| Crystal | Symmetry | Case | Theory | Remark | Electron effective mass m* [m_e] |
|---|---|---|---|---|---|
| AlO4TlZn | R3m, #160 | - | r²SCAN | - | 0.26 |
| HfKLaO6Ti | F-43m, #216 | - | PBEsol | - | 0.60 |
| BiLi2NbO6 | R3, #146 | uniaxial strain ∥ [0001]: +1.5% | GLLB-SC | - | 0.72 |
| Ge2InNbO6 | P4/mmm, #123 | - | PBE | - | 0.26 |
| PtRb2S2 | Immm, #71 | uniaxial strain ∥ [100]: -3.6% | PBE | - | 0.68 |
| AlGa2P3 | I-4m2, #119 | biaxially strained by +3% in the (001) plane, cell otherwise fixed | mBJ | - | 0.38 |
| GeN4Si2 | Pm, #6 | +3% uniaxial deformation along [100], cell otherwise fixed | PBEsol | - | 0.40 |
| CO6Si2 | C2, #5 | - | PBEsol | - | 0.54 |
| C2K2Pt | P-3m1, #164 | - | PW91 | - | 0.27 |
| AlNbO4 | Imm2 | - | PBEsol | doubtful | 1.45 |
| HfO8Zr3 | Amm2, #38 | uniaxial strain ∥ [010]: +0.75% | PBE | - | 0.86 |
| Ga7InSe8 | P3m1, #156 | - | PBE+D3(BJ) | - | 0.10 |
| GeN8Si5 | Pm, #6 | - | PBEsol | - | 0.47 |
| MoSeS | P-3m1 | - | GFN1-xTB (tight binding) | doubtful: it relaxed to a cell whose proportions differ from the given one's by over 8% | 0.79 |
| BiBr6Cs2Li | Fm-3m, #225 | +1% uniaxial deformation along [111], cell otherwise fixed | PBE+D3 | doubtful | 0.49 |
| In2AlGaO6 | R3 | - | PBE | - | 0.22 |
| AsCaIMg | Pmm2, #25 | - | r²SCAN | - | 0.24 |
| Al5GaN6 | P31m, #157 | - | PBEsol+D3 | - | 0.30 |
| HfTi2GeO8 | Imm2 | on the lattice of HfSn2GeO8 | PBE+U | - | 0.72 |
| spinel Al2CdO4 | Fd-3m, #227 | uniaxial strain ∥ [001]: +0.8% | GLLB-SC | - | 0.37 |
| ScIn4Al3N8 | Pm | - | mBJ | - | 0.27 |
| SSeTe2W2 | P3m1, #156 | external pressure of 0.5 GPa | rev-vdW-DF2 | - | 0.48 |
| La2O6PbZr | R32, #155 | - | PBEsol | - | 1.75 |
| AlLaS3 | I-4m2, #119 | - | PBE | - | 0.47 |